Calculated properties

Compound & Space group & System & Theory & Remark & Result \\
\hline
Fe₉Al₈In₄ intermetallic & P1 & - & DFT-r2SCAN & - & mean atomic volume 14.8 A^3/atom \\
BaAu₂InSn intermetallic & I4̄m2 & (100)-oriented surface, d_slab = 6.9 Å & DFT-r2SCAN & - & work function φ 3.59 eV \\
Li4SSe & P4/mmm & neutral Se interstitial, 48-atom cell & rSCAN & - & calculated maximum bandgap in the neighbourhood of the Fermi energy 2.869 eV; calculated energy separation between the highest filled and lowest empty states 2.869 eV \\
lead tin sulfide (PbSnS₂) & P2₁/c & ultrathin sheet, thickness of 2 layers & r²SCAN+rVV10 & - & cleaving energy 0.55 J m⁻² \\
L12 Rh₃Ti & - & magnesium-for-rhodium substitution (MgRh), 1 out of 24 & PET-OMat-S (machine-learned potential) & - & ΔE_sub 0.39 eV \\
ZrAu₂Al intermetallic & Fm3̄m & (110)-oriented surface, d_slab = 9.3 Å & HSEsol & - & density of states within about 0.2 eV of the Fermi energy 0.492 states/eV per atom \\
CrPd₃Cu₃ intermetallic & P6₃/m & - & DFT-HSE06 & not the ground state & density of states within about 0.4 eV of the Fermi energy 0.368 states/eV per atom; near-EF spin polarization 31.79 %; maximum local spin moment 3.727 μB \\
Sc₅Pt₄Ga intermetallic & P4/mmm & - & DFT-PBEsol & without LO-TO splitting & highest-frequency Γ mode without LO–TO splitting 277 cm-1 \\
In₆As₅P & P31m & - & DFT-PBEsol & - & bulk elastic modulus 57 GPa \\
potassium beryllium arsenide (KBe₄As₃) & P4/mmm & neutral vacancy on the arsenic sublattice (VAs) (8-fold site), 32-atom supercell & DFT-HSE06 & doubtful & net spin magnetization integrated over the cell 1 μB \\
MgPd₂Au₅ intermetallic & Pbam & neutral antisite gold on the palladium sublattice (AuPd), 32-site supercell, all Δμ = 0 relative to the elemental phases & MACE-MPA-0 (machine-learned potential) & - & E_f 0.37 eV \\
Ti₄NbRu₅ intermetallic & P4/mmm & (110)-oriented surface, d_slab = 4.3 Å & DFT-r2SCAN & - & average nearest-neighbour interatomic distance 2.516 angstrom; film thickness (nucleus to nucleus) 2.219 angstrom; shortest interatomic distance 2.491 angstrom \\
Ti₃Rh₄Au intermetallic & R3̄m & (101̄0)-oriented surface, d_slab = 5.0 Å & PET-OMAD-S (machine-learned potential) & - & E_surf 2.01 J m⁻² \\
RhTeBr & P2₁/m & ultrathin sheet, thickness 1 layer & HSE12s & - & calculated lowest direct band-gap energy E_dir 1.707 eV \\
Zn₅SeTe₄(100) & I4̄m2 & d_slab = 6.4 Å & r²SCAN+SOC & doubtful: it includes the strain energy of another functional's geometry & E_surf 0.35 J m⁻² \\
scandium gallium aluminum nitride (ScGaAl₄N₆) & P3m1 & - & TASK & - & calculated maximum bandgap in the neighbourhood of the Fermi energy 3.765 eV; calculated energy separation between the highest filled and lowest empty states 3.765 eV \\
9R-barium ruthenate & - & rubidium-for-barium substitution (RbBa) (site 2 of 2), 1 out of 6 & SOGGA & - & density of states within about 0.4 eV of the Fermi energy 0.603 states/eV per atom \\
Ti₃CuAl₂ intermetallic & P2/m & neutral antisite aluminum on the copper sublattice (AlCu), 24-atom supercell & DFT-PBEsol & - & density of states within about 0.4 eV of the Fermi energy 0.922 states/eV per atom \\
potassium zinc antimonide (K₄ZnSb₂) & R3̄m & (112̄0)-oriented surface, d_slab = 14.8 Å & HSE12 & - & EA 2.24 eV \\
Fe₂Co₃Pd₃ intermetallic & P3m1 & (112̄0)-oriented surface, d_slab = 4.0 Å & HISS & - & calculated bandgap 0.00 eV \\
LaFeAl₁₁ intermetallic & P1̄ & neutral antisite lanthanum on the aluminum sublattice (LaAl) (next to 8 Al and 1 Fe), 26-atom supercell & TASK & - & density of states within about 0.4 eV of the Fermi energy 0.417 states/eV per atom \\
cadmium vanadium oxide (CdVO₃) & Pnma & (100)-oriented surface, d_slab = 14.3 Å & r²SCAN+D3(BJ) & - & E_surf 0.96 J m⁻² \\
δ-Al₃Pd₂(101̄0) & P3̄m1 & d_slab = 18.2 Å & PET-OMat-S (machine-learned potential) & - & E_surf 1.65 J m⁻² \\
Ga₂AlCo₃Mn₃Ta₃ & Imm2 & - & r²SCAN+rVV10 & - & mean atomic volume 12.7 A^3/atom \\
CsCl-type PbLi & - & neutral antisite lithium on the lead sublattice (LiPb), 32-atom supercell & DFT-PBEsol & - & density of states within about 0.4 eV of the Fermi energy 0.349 states/eV per atom \\
ScTi₄Rh₅ intermetallic & P4/mmm & (101)-oriented surface, d_slab = 11.7 Å & DFT (LDA) & - & density of states within about 0.2 eV of the Fermi energy 0.875 states/eV per atom \\
Rb₅Hg₁₉ intermetallic & I4/m & neutral mercury self-interstitial (Hgᵢ), 24-site supercell, μ_Rb at the Rb-rich limit & DFT-PBEsol & - & E_f 0.94 eV \\
Pb4GeTe5 & R-3m & (11-20) surface, 6.7 Å film & DFT-PBEsol & - & E_surf 0.50 J m⁻² \\
Co₂Ge₃O₈ & C2/m & - & PBEsol+DMFT & - & maximum PM-phase persistent d-shell moment 2.915 μB; largest unscreened (instantaneous) d-shell local moment 2.932 μB \\
Zr₄IrGa intermetallic & I422 & neutral antisite zirconium on the iridium sublattice (ZrIr), 24-atom supercell & WC & - & density of states within about 0.4 eV of the Fermi energy 1.107 states/eV per atom \\
niobium nitride (Nb₃N) & Pnma & (100)-oriented surface, d_slab = 5.5 Å & DFT-HSE06 & doubtful: it includes the strain energy of another functional's geometry & E_surf 2.40 J m⁻² \\
calcium lanthanum bismuth oxide (Ca₂LaBiO₆) & R3̄ & (112̄0)-oriented surface, d_slab = 12.0 Å & SOGGA & doubtful: it includes the strain energy of another functional's geometry & E_surf 0.93 J m⁻² \\